monoclinic MgZn2Te3 in #8, uniaxially strained by +1% along [100] by DFT-r2SCAN -> calculated E_g 1.81 eV
tetragonal V2CoAu in #123 by DFT (LDA) -> calculated E_g 0.00 eV
wurtzite Si0.5Ge0.5 in #186 by GFN1-xTB (tight binding) -> calculated E_g 0.46 eV [observed: Si0.5Ge0.5 (alloy, amorphous): optical gap 1.43 eV (film, hydrogenated a-Si,Ge:H, about 50 at.% Ge, magnetron sputtered, Tauc plot)]
monoclinic SnPtS4 in #10, +2% biaxial strain parallel to (100), zero out-of-plane strain by HSE06@PBE -> calculated E_g 1.23 eV